Computed values

harmonic transition-state theory on r2SCAN+rVV10//rev-vdW-DF2 predicts that the dissociation of adsorbed Co(CH2CHCH) into adsorbed Co and adsorbed CH2CHCH on the Si-terminated CoSi2(111) surface (remark: the same calculation in rev-vdW-DF2 missed its lab check on barriers; the barrier may be too low, as DFT didn't follow the whole path) has a log10 of the forward rate constant in s⁻¹ at 200 °C of 7.3, a log10 of the forward rate constant in s⁻¹ at 300 °C of 8.3, a log10 of the forward rate constant in s⁻¹ at 400 °C of 9.0 and a log10 kb (s⁻¹ per site, unit coverages) at 300 °C of 6.3.
harmonic transition-state theory on rev-vdW-DF2 predicts that the reaction cyclo[CCHCHCHCH]* → CHCHCHCHC* on Ir(111) (remark: this method missed its lab check on barriers) has a log10 of the forward rate constant in s⁻¹ at 200 °C of 4.1, a log10 of the forward rate constant in s⁻¹ at 300 °C of 5.6, a log10 of the forward rate constant in s⁻¹ at 400 °C of 6.8 and a log10 kb(300 °C) in s⁻¹, backward reaction of -1.1.
harmonic transition-state theory on r2SCAN+rVV10//rev-vdW-DF2 predicts that the reaction Ta((CH3)3CNH)(NH3)* → Ta((CH3)3CNH2)(NH2)* on N-terminated ε-TaN(10-11) (remark: the same calculation in rev-vdW-DF2 missed its lab check on barriers) has a log10 of the forward rate constant in s⁻¹ at 200 °C of 2.0, a log10 of the forward rate constant in s⁻¹ at 300 °C of 3.8, a log10 of the forward rate constant in s⁻¹ at 400 °C of 5.2 and a log10 kb(300 °C) in s⁻¹, backward reaction of 4.1.
harmonic transition-state theory on RPBE//rev-vdW-DF2 gives CH2CNC* + O* -> CHCNC* + OH* on Ru (10-15) a log₁₀(k1/s⁻¹), forward step, per site with θ = 1 for each adsorbed reactant, T = 200 °C of -8.5, a log₁₀(k1/s⁻¹), forward step, per site with θ = 1 for each adsorbed reactant, T = 300 °C of -4.7, a log₁₀(k1/s⁻¹), forward step, per site with θ = 1 for each adsorbed reactant, T = 400 °C of -2.0 and a log10 kb (s⁻¹ per site, unit coverages) at 300 °C of 0.3.
harmonic transition-state theory on RPBE//rev-vdW-DF2 gives the decomposition of adsorbed CH2NH to adsorbed CH2N and adsorbed H on the silicon-terminated (10-11) face of hexagonal MoSi2 a log10 of the forward rate constant in s⁻¹ at 200 °C of 1.3, a log10 of the forward rate constant in s⁻¹ at 300 °C of 3.5, a log10 of the forward rate constant in s⁻¹ at 400 °C of 5.1, a log10 kb (s⁻¹ per site, unit coverages) at 300 °C of 5.7 and a base-10 logarithm of the reactive sticking coefficient at 300 °C of -3.7.
harmonic transition-state theory on r2SCAN+rVV10//rev-vdW-DF2 gives decomposition of adsorbed CH3N(CH2)CH2C(CH2)O to adsorbed CH2C(CH2)O and adsorbed CH3NCH2 on the Cu(111) surface (remark: the same calculation in rev-vdW-DF2 missed its lab check on barriers) a log10 of the forward rate constant in s⁻¹ at 200 °C of 1.5, a log10 of the forward rate constant in s⁻¹ at 300 °C of 3.7, a log10 of the forward rate constant in s⁻¹ at 400 °C of 5.3 and a log10 kb (s⁻¹ per site, unit coverages) at 300 °C of 1.4.
harmonic transition-state theory on rev-vdW-DF2 gives the reaction Ti(N(CH3)2)2(NH)* → Ti(N(CH3)2)2* + NH* on N/Ti-terminated TiN(100) (remark: this method missed its lab check on barriers) a log10 of the forward rate constant in s⁻¹ at 200 °C of -14.9, a log10 of the forward rate constant in s⁻¹ at 300 °C of -10.1, a log10 of the forward rate constant in s⁻¹ at 400 °C of -6.8 and a log10 kb (s⁻¹ per site, unit coverages) at 300 °C of 7.2.
harmonic transition-state theory on optB88-vdW//rev-vdW-DF2 predicts that SiCl2N(CH3)2_ads → SiClN(CH3)2_ads + Cl_ads on silicon-terminated NbSi2(10-12) (remark: the same calculation in rev-vdW-DF2 missed its lab check on barriers) has a log10 of the forward rate constant in s⁻¹ at 200 °C of 7.1, a log10 of the forward rate constant in s⁻¹ at 300 °C of 8.1, a log10 of the forward rate constant in s⁻¹ at 400 °C of 8.9 and a log10 kb (s⁻¹ per site, unit coverages) at 300 °C of 6.1.